{"formula": "Li3Sb", "sg": "P63/mmc", "case": "(11-20) surface, 11.4 Å film", "xc": "LAK", "remark": "doubtful: it includes the strain energy of another functional's geometry", "surface energy per unit area [J m-2]": 0.55}
{"formula": "NbTi2N3", "sg": "Immm", "case": "(010) surface, 4.3 Å film", "xc": "DFT-PBE", "surface energy per unit area [J m-2]": 1.25}